## NdMn2Ge2 (I4/mmm)
DFT (r2SCAN) results
bulk modulus K: 83 GPa

## zirconium osmium boride Zr₅Os₂B₈ (Immm)
DFT (r2SCAN) results
bulk modulus K: 242 GPa

## Co₂Mn₂Si₃PN₈ (P4̄)
DFT (r2SCAN) results
bulk modulus K: 205 GPa

## K₄NaBi₁₁Fe₁₂O₃₈ (I4̄m2)
r²SCAN+rVV10 results
bulk modulus K: 97 GPa

## intermetallic TaOsIr (I4₁/amd)
DFT (r2SCAN) results
bulk modulus K: 326 GPa

## manganese cobalt gallium germanide MnCo₂Ga₃Ge₂ (R3̄m)
DFT (r2SCAN) results
bulk modulus K: 104 GPa

## Hf4MnSb2 (I4/mcm)
DFT (r2SCAN) results
bulk modulus K: 89 GPa

## BaMg2Sb2 (P-3m1)
r²SCAN+rVV10 results
bulk modulus K: 41 GPa

## ThTc2O6 (Pnma)
DFT (r2SCAN) results
bulk modulus K: 201 GPa

## niobium manganese beryllium germanide Nb₆Mn₆BeGe₅ (P6̄2m)
r²SCAN+rVV10 results
bulk modulus K: 159 GPa

## Si₄C₄HF (P3m1)
DFT (r2SCAN) results
bulk modulus K: 91 GPa

## thulium sulfide Tm₂S₃ (C2/m)
DFT (r2SCAN) results
bulk modulus K: 29 GPa

## potassium cobalt oxide K₂CoO₃ (Cmcm)
DFT (r2SCAN) results
bulk modulus K: 42 GPa

## titanium oxide Ti₂O₃ (Ia3̄)
DFT (r2SCAN) results
bulk modulus K: 203 GPa
experiment: Ti2O3 (α-Al2O3 type, R-3c): bulk modulus = 207.29 GPa (300 K, adiabatic, Hill average of single-crystal constants, ultrasonic pulse)

## nickel iron oxide NiFe₂O₄ (Pmma)
r²SCAN+U results
bulk modulus K: 178 GPa
experiment: NiFe2O4 (Fd-3m): bulk modulus = 187.7 GPa (polycrystal, 298 K, adiabatic)

## yttrium manganese nickel silicide Y₂MnNiSi₂ (P2₁/m)
DFT (r2SCAN) results
bulk modulus K: 97 GPa